Calculations on a neutral Sn-site vacancy in SnGeTe3 (P-31m) (30-atom cell) with optB86b-vdW yield a density of states within about 0.4 eV of the Fermi level of 0.414 states/eV per atom.
Calculations on Ni2KTeSe (Cmcm) with MS1 (remark: doubtful: it includes the strain energy of another functional's geometry) yield a formation energy of -0.44 eV/atom.
With r²SCAN, we obtain for a neutral He interstitial in Sr2Pt4Si3 (C2) (36-atom cell) (remark: doubtful: the cell, or its vacuum, may be too small for this result) a largest shift of a host atom of 0.652 Å.
Calculations on a sheet of Zr2TaSnSe8 (Pm) (1 layer) with rev-vdW-DF2 yield a density of states within about 0.2 eV of the Fermi level of 0.264 states/eV per atom.
Calculations on a neutral As antisite on the N site in La4Ca2As3N2 (I4/mmm) (33-atom cell) with r²SCAN yield a density of states within about 0.4 eV of the Fermi level of 0.228 states/eV per atom.
Calculations on the (001) face of InNa5S4 (P2_1/m) (15.6 Å film) with r2SCAN+D3(BJ) yield an electron affinity of 1.52 eV.
Calculations on an isolated sheet of tin sesquisulfide (P2_1/m) (1 layer) with r2SCAN+rVV10 yield a formation energy of -0.44 eV/atom.
Calculations on vanadium replacing W (next to 4 Ag, 4 Al and 4 Cu) in Al3CuAg2W2 (P4mm) (1 in 8) with r²SCAN yield a substitution energy of -1.22 eV.
With rVV10, we obtain for BiTeSe4 (P-1) a lattice constant a of 4.022 Å, a lattice constant b of 6.557 Å, a lattice constant c of 7.103 Å, a density of 6.272 g/cm³, a mean distance to the nearest neighbour of 2.888 Å and a mean spacing of the layers of 6.046 Å.
Calculations on the (100) face of Zn2CuAu (Pmmn) (4.4 Å film) with r²SCAN yield a work function of 4.63 eV.
Calculations on the (111) face of AuCu3-type Pd3Y (9.4 Å film) with PET-OMAD-S (machine-learned potential) yield a surface energy of 1.41 J/m2.
Calculations on a neutral Cu antisite on the Al site (next to 11 Al, 2 Cu and 2 Pt) in Al8CuPt2Ir (C222) (36-atom cell, from the pure elements) with HSE (remark: doubtful: it includes the strain energy of another functional's geometry) yield a formation energy of 0.48 eV.